DFT results

monoclinic Hg2AlGa3Se4Te4 (C2)
functional: GAM
remark: doubtful: it includes the strain energy of another functional's geometry
energy of mixing from HgGa2Se2Te2 and HgAl2Se2Te2 in the C2 structure: 0.218 meV/atom

(010)-oriented orthorhombic Na2AgCl3 surface (Immm), thickness t = 11.1 Å
functional: HSEsol
calculated band gap: 4.2 eV

hexagonal Cs5KBi2 (P-6m2)
functional: HSE
calculated widest gap near the Fermi level: 0.228 eV
calculated gap between filled and empty levels: 0.228 eV

tetragonal BaRh2SnAs (I4mm), Sb_As, 1 out of 5
functional: BEEF-vdW
density of states within about 0.4 eV of the Fermi level: 0.543 states/eV per atom

CsAuTe2Se (C2/c), (110) surface, 11.6 Å film
functional: HSE
mean distance to the nearest neighbour: 2.812 Å
distance between the film's outermost nuclei: 9.495 Å
shortest distance between two atoms: 2.528 Å

tetragonal SrMg2H6 (P4/mmm), neutral v_Mg, cell size N_atoms = 72
functional: N12
remark: doubtful: the moment doesn't fit the electron count, so bands are partly filled on this k-mesh
net spin moment of the cell: 0.889 μB
largest spin moment on one atom: 0.229 μB

HfTiSe4 (Imma), (110) surface, 10.3 Å film
functional: vdW-DF-cx
calculated band gap: 0.3 eV

orthorhombic ditantalum pentoxide (Cmmm), Pd_Ta, dopant: Pd, 8.33%
functional: r²SCAN
net spin moment of the cell: 1 μB
largest spin moment on one atom: 0.313 μB

ScAuAg (I4mm), (110) surface, 7.4 Å film
functional: PET-OMat-S (machine-learned potential)
surface energy: 1.0 J/m²

lacunar spinel V4GaSe8 (F-43m)
functional: PBEsol+DMFT
largest lasting moment of a d shell in the paramagnet: 1.039 μB
largest instantaneous moment of a d shell: 2.070 μB
mass enhancement of the quasiparticles: 2.460

Pd13Si2 (P-1), Bi substituting for Si, 1 in 4
functional: vdW-DF2
remark: doubtful: it includes the strain energy of another functional's geometry
substitution energy: 1.1 eV

zinc-blende boron monophosphide, Bi_P, 1 out of 27
functional: r²SCAN
remark: doubtful
substitution energy: 4.3 eV

RhSi2 (C2/m), Co substituting for Rh (site 2 of 2), 1 in 12
functional: HSE
substitution energy: 1.2 eV

orthorhombic Sr2Zn4Ga3Ge (C222), neutral v_Ga (4-fold site), 30-atom supercell, referenced to the pure elements
functional: HSE
remark: doubtful: it includes the strain energy of another functional's geometry
formation energy: 0.5 eV

monoclinic lutetium monosilicide (P2_1/m)
functional: PET-MAD-S 1.6 (machine-learned potential)
volume: 20 Å³ per atom

HfZrTi2As2 (Cmcm)
functional: SCAN
remark: doubtful: it includes the strain energy of another functional's geometry
formation energy: -1.0 eV per atom

tetragonal Zr3Pd4Sb2As2 (I-42m)
functional: GGA-PBEsol
volume: 21 Å³ per atom

KH2N (P21212), neutral H vacancy, 32-atom cell
functional: r²SCAN
net spin moment of the cell: 1 μB

AgSe3I (Pmna), Br substituting for Se (3-fold site), 1 in 24
functional: r²SCAN
net spin moment of the cell: 1 μB
largest spin moment on one atom: 0.375 μB

orthorhombic dihafnium nitride (Pnnm), neutral v_N, 24-atom supercell, N-rich conditions
functional: HSE
remark: doubtful: it includes the strain energy of another functional's geometry
formation energy: 3.7 eV

hexagonal Ni3In (P6_3/mmc), Ag_Ni, dopant: Ag, 16.7%
functional: GAM
remark: doubtful
density of states within about 0.4 eV of the Fermi level: 1.008 states/eV per atom
net spin moment of the cell: 0.000 μB

(100)-oriented tetragonal LaPdAgSn2 surface (P4/nmm), thickness t = 4.6 Å
functional: r2SCAN+SOC
density of states within about 0.2 eV of the Fermi level: 0.691 states/eV per atom

Ta6Zn7 (R-3m), (10-11) surface, 12.8 Å film
functional: GGA-PBEsol
calculated band gap: 0.0 eV

monoclinic W4S6TeSe (Pm)
functional: vdW-DF3-opt2
remark: doubtful: it includes the strain energy of another functional's geometry
formation energy: -0.8 eV per atom

monoclinic Hf3ZrS7Se (Pm), Nb_Hf (site 2 of 3), 1 out of 6
functional: r2SCAN+D3(BJ)
remark: doubtful
net spin moment of the cell: 1 μB
largest spin moment on one atom: 0.604 μB

(10-10)-oriented hexagonal Pd5Zn surface (P-62m), thickness t = 12.3 Å
functional: DFT-LDA
work function: 4.9 eV

monoclinic Si6CGe5 (C2)
functional: r²SCAN
volume: 19 Å³ per atom

(110)-oriented tetragonal Ni4ZnAl3 surface (P4/mmm), thickness t = 4.0 Å
functional: HSE
remark: doubtful
density of states within about 0.2 eV of the Fermi level: 0.454 states/eV per atom

Mn2FePdCo2 (P4mm)
functional: SevenNet-l3i5 (machine-learned potential)
volume: 13 Å³ per atom

ScTiIr, (001) film, about 8 Å thick (on the ordered crystal's own axes), with La for the outermost Sc
functional: HSEsol
remark: doubtful
work function: 2.6 eV

Pt2Ga2Al (P-3m1), (0001) surface, 10.3 Å film
functional: HSE
remark: doubtful: it includes the strain energy of another functional's geometry
surface energy: 1.3 J/m²

A15 V3Pt (Pm-3n), Nb_V, 1 out of 24
functional: HSE
remark: doubtful: it includes the strain energy of another functional's geometry
substitution energy: 0.3 eV